DFT results

Within N12, Ti2RuNi2Al5 (P4/mmm) (remark: doubtful: it includes the strain energy of another functional's geometry) is found to have a formation energy of -0.58 eV/atom.

Cu2HgGeSe2Te2 (Fmm2) was studied in r2SCAN, where its lattice constant a equals 8.485 Å, its lattice constant b equals 8.519 Å, its lattice constant c equals 11.49 Å, its density equals 6.507 g/cm³ and its mean distance to the nearest neighbour equals 2.505 Å.

Within PET-OMAD-S (machine-learned potential), Hg2Mg5S4Se3 (R3m) (remark: without LO-TO splitting) is found to have a highest zone-center phonon of 366 cm-1.

When unstrained InGaZnO4 (R-3m) is measured, the band gap is 3.5 eV (single crystal). Within HSE06, InGaZnO4 (R3m) (+1% biaxial strain in the (10-10) plane) is found to have a calculated smallest direct gap of 2.908 eV, an energy relative to the unstrained cell of 1.847 meV/atom and a mean in-plane stress, positive in tension of 2.576 GPa.